Computed values

r2SCAN+rVV10 gives NiPd2 (#164) a FM stabilisation energy against the most favourable competing order of -19 meV per magnetic atom.

r2SCAN+rVV10 predicts that Hf4S5 (Pmn21) has a volumetric mass density of 8.79 g/cm³, a formation energy ΔE_cp relative to the most competing phases of 27 meV per atom, an atomization energy per atom of 6.42 eV atom⁻¹ and a density of states at the Fermi energy of 0.20 per eV per atom.

r2SCAN gives MnTiN (#129) a max. atomic moment of 2.97 μB, a magnetisation μ_0M of 0.00 T, a magnitude of the spin polarization at the Fermi level of 0.00 % and a FM stabilisation energy against the most favourable competing order of -80.1 meV per magnetic atom.

r2SCAN+U+rVV10 predicts that CoWO3(SeO4) (#2) has a volumetric mass density of 5.05 g/cm³ and a formation energy ΔE_cp relative to the most competing phases of 105 meV per atom.

r2SCAN predicts that LiLu2TaO6 (#31) has a mean atomic volume of 12.8 Å3/atom.

HSE06 predicts that ThVO3N (#12) has a calculated minimum direct band gap of 3.80 eV, a volumetric mass density of 6.59 g/cm³ and a formation energy ΔE_cp relative to the most competing phases of 171 meV per atom.

r2SCAN gives InGe3N5 (#4) a calculated minimum direct band gap of 1.51 eV.

r2SCAN predicts that La3PdInS7 (#173) has a mean atomic volume of 24.4 Å3/atom.

r2SCAN gives CrCoRuSi (F-43m) an E_f of -0.33 eV atom⁻¹.

r2SCAN gives CrMnAlC (#51) a net magnetic moment μ of 0.00 Bohr magnetons per atom.

r2SCAN gives Fe2Al2Ge (#139) an elastic shear modulus of 65 GPa and an E of 164 GPa.

r2SCAN+rVV10 predicts that gallium antimonate (#109) has a volumetric mass density of 6.62 g/cm³ and an atomization energy per atom of 4.74 eV atom⁻¹. In the lab, GaSbO4 (tetragonal, P42/mnm) shows a density of 6.57 g/cm³.